Calculated properties

Within r²SCAN, MgFeAl2Cr2O8 [Imm2] is found to have a heat of formation of -2.69 eV per atom.